Simulation summary

At the r2SCAN meta-GGA level, a Σ3(112) grain boundary in W with F in hole 1 and P in hole 3 and S for its tight atom, in a 3-fold cell shows a segregation energy per defect of -0.71 eV and an excess volume of 0.983 Å.